Simulation summary

[r2SCAN] NaInSnF6 (P42nm): E_form = -2.69 eV/atom